KGaSn (P63/mmc)
functional: BEEF-vdW
theoretical band gap: 0.0 eV